{"compound": "TiN(001)/m-ZrO2(010)/TiN(001) stack with 5.5 extra O atoms per nm²", "system": "N atom (bonded to 1 N at 1.37 Å and 3 Ti at 2.06 to 2.08 Å; bonded to the added N; in the electrode's outer plane) at interstitial N (0.7 Å outside the electrode's outer plane) in a stack", "method": "LAK ΔSCF on r²SCAN geometries", "remark": "atoms' shifts narrowly missed their lab check; one small model of the interface; includes a wider rearrangement of the stack", "core-level N 1s binding-energy shift (relative to the same atom without the defect) [eV]": 1.09}